Simulation summary

Task: estimate the ωB97M-V//ωB97X-D3(BJ) result for the gas-phase dissociation Sn(tBu)⁻ → Sn⁻ + tBu (remark: not checked against measurements).
Answer: ΔE$_{diss}$(0 K) 1.64 eV

Q: What does PBEsol + Kubo-Greenwood give for randomly distributed substitutional Al on Rh sites in Rh (Fm$\bar{3}$m) (mean over directions with stationary atoms, 12.0 defects for every 100 sites of the host lattice) (remark: not checked against measurements)?
A: The residual resistivity ρ$_{0}$ is 42.1 uOhm cm and the residual resistivity per unit defect concentration is 3.5 μΩ cm per % of sites.

Task: estimate the rev-vdW-DF2 result for the elementary step CH$_{3}$C(CH)C(CH)CH$_{3}$* + O* → CH$_{3}$C(C)C(CH)CH$_{3}$* + OH* on Ru(10$\bar{1}$1) (remark: this method missed its lab check).
Answer: activation energy E$_{a}$ (reference: reactants adsorbed separately) 1.26 eV

Task: estimate the ωB97X-D3(BJ) result for the transition state of the gas-phase reaction Hf(N(CH3)2)3Cp + SiH3NHSiH3 → Hf(N(SiH3)2)(N(CH3)2)3 + CpH (singlet path; second reactant: a molecular model of an imide bridge; surface modeled: silicon nitride).
Answer: magnitude of the imaginary vibrational frequency 1236 cm-1, bond length d_Hf–Si of the additional bond between the two reacting species 3.04 Å, MBO of the extra Hf–Si bond between the two reactants 0.16 and total Hirshfeld charge of the reactant 1 fragment 0.08 e

Q: What does r2SCAN+rVV10 give for an isolated slab with 6 metal-atom layers built from bulk P21/c Hf$_{0.5}$Zr$_{0.5}$O$_{2}$ in the (010) orientation (alternating Hf and Zr planes, 1 O adsorbed as peroxide on each surface per 27 Å² cell) (remark: not checked against measurements)?
A: The surface energy γ (mean of both faces, relative to the crystal and free O2 at 0 K) is 1.58 J/m2, the energy with respect to the bulk monoclinic (P21/c) phase and isolated O$_{2}$ at 0 K is 437.6 meV per cation, the adsorption energy per O atom as peroxide, relative to the bare film and O$_{2}$ (negative if favorable) is -0.173 eV, the absolute electrostatic potential energy difference between the vacuum regions on either side of the slab is 0.01 eV and the Δ(E$_{vac}$ − E$_{VBM}$) relative to the bare film (bulk VBM, mean of the two faces) is -0.04 eV.

Q: What does r2SCAN+rVV10//rev-vdW-DF2 give for a (101) slab of MoSi$_{2}$ (I4/mmm) (outer planes as cut: Si/Si/Mo/Si at depths of 0.0/1.0/2.0/3.0 Å, axes: 3.2 × 3.2 × 7.9 Å) (remark: not checked against measurements)?
A: The surface energy γ (at mid-range chemical potentials) is 3.23 J/m2.

Task: estimate the r2SCAN ΔSCF on r2SCAN+rVV10 geometries result for a C atom (bonded to 3 C and Ru; one of 2 alike) of intact adsorbed tricarbonyl(2,3-dimethylbutadiene)ruthenium on bare RuAl (110) substrate (at a coverage of 1.00/nm²) (remark: its lab check passed, but had no case like this; at best metastable, as a reacted form is lower; a charge-transfer final state, so the main line may lie higher).
Answer: C 1s BE (vs. E$_{F}$, one-point calibration to experiment) 284.61 eV

Task: estimate the PBEsol on r2SCAN geometries result for Ti migration by the vacancy mechanism in NiAl (Pm-3m) (on Al's site, paired with a vacancy of Al) (remark: not checked against measurements).
Answer: solute–vacancy binding energy (positive = attractive) 0.14 eV

Task: estimate the PBE0-D3(BJ)//ωB97X-D3(BJ) result for the gas-phase dissociative electron attachment e⁻ + SbCl2(NMe2) → SbCl(NMe2) + Cl⁻ (remark: not checked against measurements).
Answer: thermodynamic threshold energy at 0 K -0.02 eV

Q: What does scalar-relativistic LDA give for the Sc + La system (two neutral atoms in free space) (pair energy minus the sum of the isolated-atom energies, lowest state found) (remark: not checked against measurements)?
A: The interatomic potential at 0.3 Å is 7537.0 eV, the interatomic potential at 0.35 Å is 5085.7 eV, the interatomic potential at 0.4 Å is 3581.3 eV, the interatomic potential at 0.45 Å is 2606.0 eV, the interatomic potential at 0.5 Å is 1907.7 eV and the interatomic potential at 0.6 Å is 1042.6 eV.

Q: What does r2SCAN-D4/SMD//B3LYP-D4 give for the aqueous cleavage of the Si-Br bond of Si(SiH3)3-Br (a cluster model of silicon after a halogen's etch) by acid hydrolysis with H3O⁺ (3 further explicit waters, etchant at 1 mol/L, associative path) (remark: this method missed its lab check; a structure keeps a stray imaginary mode; probably too high, as the hydronium must stay beside the bond)?
A: The reactant-complex free energy at 25 °C, referenced to the free reactants is 34.1 kJ/mol.

Q: What does G0W0 from r2SCAN + r2SCAN relaxation energies give for the point defect F$_{\mathrm{N}}$ in BN (F$\bar{4}$3m) (remark: the host's gap may be too narrow; not converged with the cell's size; not checked against measurements)?
A: The double donor level (2+/+) above E$_{v}$ is 4.42 eV and the donor level (+/0) above E$_{v}$ is 5.29 eV.

Task: estimate the transition-state theory on r2SCAN+rVV10 result for the reaction O-H* + MoO2Cl2 → O-MoO2Cl* + HCl at a full inhibitor layer of isopropanol (bound by iPrOH + OH* → C3H7O* + H2O; 3.6 per nm²) on amorphous Al$_{2}$O$_{3}$ surface bearing 7.2 OH groups per nm² (1.11 nm² slab cell, gas phase at 10 Pa) (remark: not checked against measurements; one patch of a glass that a learned potential made; the slab has a lower form; with estimated vibrations).
Answer: Arrhenius parameter E$_{a}$ for the rate constant from the adsorbed state at 400 °C 0.55 eV, log10 of the attempt frequency for reaction from the adsorbed state in s⁻¹ at 400 °C 13.2, log10 of the first-order rate constant for reaction of the adsorbed species, in s⁻¹, at 400 °C 9.1, log10 k$_{r}$ (reverse reaction, k$_{r}$ in s⁻¹) at 400 °C 12.0 and log10 of the reactive sticking probability at 400 °C -5.2

Q: What does transition-state theory on optB88-vdW//r2SCAN+rVV10 give for the reaction O-H* + Ru(EtCp)2 → O-Ru(EtCp)* + EtCpH (Ru(EtCp)2 = bis(ethylcyclopentadienyl)ruthenium) on amorphous Ta$_{2}$O$_{5}$ surface bearing 4.7 OH groups per nm² (1.27 nm² slab cell, gas phase at 10 Pa) (remark: r2SCAN+rVV10 missed its lab check on sticking probabilities; one patch of a glass that a learned potential made; the slab has a lower form)?
A: The Arrhenius parameter E$_{a}$ for the rate constant from the adsorbed state at 250 °C is 1.36 eV, the log10 of the first-order rate constant for reaction of the adsorbed species, in s⁻¹, at 250 °C is -1.6, the log10 k$_{r}$ (reverse reaction, k$_{r}$ in s⁻¹) at 250 °C is 11.0 and the log10 of the reactive sticking probability at 250 °C is -5.8.

Q: What does GGA-PBEsol give for AlN in the NaCl (B1) structure containing 16.7% zinc and 8.33% tantalum on the metal sites (cell and ions relaxed to zero stress, single Al$_{36}$Zn$_{8}$Ta$_{4}$N$_{48}$ SQS cell) (remark: the same calculation in r2SCAN+rVV10 missed its lab check)?
A: The total energy relative to the wurtzite structure is 251.7 meV per formula unit.

Task: estimate the r2SCAN+rVV10//rev-vdW-DF2 result for decomposition of adsorbed CH$_{3}$C(CH$_{3}$)NCCH to adsorbed CH$_{3}$C(CH$_{3}$)N and adsorbed CHC on Co/Si-terminated CoSi(100) (remark: the same calculation in rev-vdW-DF2 missed its lab check; the barrier may be too low, as DFT didn't follow the whole path; the slab's lower magnetic state isn't used).
Answer: activation energy from the adsorbed reactant 0.60 eV and apparent activation energy relative to the gas-phase reactant -2.25 eV

Q: What does r2SCAN on r2SCAN+rVV10 geometries give for a substrate-free HfO$_{2}$ film with a thickness of 8 cation layers, cut parallel to the (011) plane of the polar Pca21 crystal (c as the polar axis, uptake of 3 HF per surface in a 37 Å² cell) (remark: not checked against measurements; sensitive to the arrangement of H)?
A: The difference in vacuum energy level, positively poled face minus negatively poled face is -1.75 eV.

Q: What does HSE06 hybrid DFT give for the point defect V$_{\mathrm{O}}$ in hexagonal La$_{2}$O$_{3}$ (4-fold La-coordinated O site, mean distance 2.39 Å, total magnetic moment 1 μB for q = -1 and 2 μB for q = -2, metastable configuration for q = -1) (remark: one charge is never the lowest (negative U); the spin is unsure; the host also self-traps holes; such energies were too low in their lab check)?
A: The classical (Franck-Condon) emission energy for radiative hole capture at charge -2 is 4.03 eV.

Q: What does scalar-relativistic r2SCAN give for an isolated pair of neutral Rh and Pb atoms (lowest electronic state found, the interaction energy over the bare nuclei's repulsion) (remark: not checked against measurements)?
A: The screening function φ(0.9 Å) is 0.00822 and the screening function φ(1 Å) is 0.00579.

Task: estimate the r2SCAN+rVV10 result for restructured amorphous InGaZnO$_{4}$ bearing OH groups, of which 6.9 per nm² have been replaced with chlorine (in-plane supercell area: 1.16 nm2) (remark: a rebuilt layer, which a real surface needn't reach; one patch of a glass that a learned potential made).
Answer: n$_{bb}$,broken per simulation cell 1

Q: What does r2SCAN meta-GGA give for the bcc Mo(110) / fluorite AuAl2(110) junction (bottom-to-top order, commensurate at 4:1 surface unit cells, ≤2.4% strain, close-packed directions aligned) (remark: an idealized interface)?
A: The bottom Mo net Bader charge per unit interface area is -0.9 e/nm² and the net Bader charge per area of the upper AuAl$_{2}$ is 0.9 e/nm².

Task: estimate the transition-state theory on optB88-vdW//r2SCAN+rVV10 result for the reaction TiI4 → TiI3* + I* (opening one of the surface's Si-Si bonds) on H/Si(100)-(2×1) at one H per dimer atom (1.18 nm² slab cell, gas phase at 10 Pa) (remark: r2SCAN+rVV10 missed its lab check on sticking probabilities; with estimated vibrations).
Answer: log10 of the first-order rate constant for reaction of the adsorbed species, in s⁻¹, at 250 °C -1.8

Q: What does ωB97M-V/SMD//B3LYP-D4 with no outer waters give for [MoO$_{2}$(H$_{2}$PO$_{4}$)$_{2}$(H$_{2}$O)$_{2}$] in water (distorted octahedral, singlet, ligand bound by 2 phosphoryl O, protonated at phosphoryl O ×4; ligand, in any protonation state: phosphate)?
A: The IAO partial charge of Mo is 1.89 e, the ⟨q$_{IAO}$(H$_{2}$PO$_{4}$)⟩ per ligand is -0.53 e, the mean intrinsic atomic orbital (IAO) charge per oxo group is -0.53 e, the average intrinsic atomic orbital (IAO) charge per coordinated water molecule is 0.12 e and the q$_{IAO}$(most positive H) is 0.448 e.

Task: estimate the rev-vdW-DF2//r2SCAN+rVV10 result for the reaction 1/2 H2(g) → H(surface) on molybdenum (110) surface, bare before adsorption, with 21.5 × 10¹⁴ H atoms/cm² adsorbed (in-plane supercell area: 0.84 nm2) (remark: r2SCAN+rVV10 missed its lab check).
Answer: mean energy change of the reaction on going from zero to this coverage -0.46 eV and mean reaction energy between 14.3 nm⁻² and this coverage 0.01 eV